Formula	Symmetry	System	Theory	Result
Hf2ZrNi2Pd2As4	Fmm2	-	r2SCAN+rVV10	reciprocal of the direction-averaged inverse hole effective mass 0.308 mₑ; energy relative to the composition-weighted average of Hf2ZrNi4As4 and Hf2ZrPd4As4 in their I-42m forms 8.947 meV/atom
MgHf2In3	Cmmm	(100)-oriented surface, t_film = 8.3 Å	HSE06 hybrid DFT	density of states N(E) averaged over approximately EF ± 0.2 eV 0.429 states/eV per atom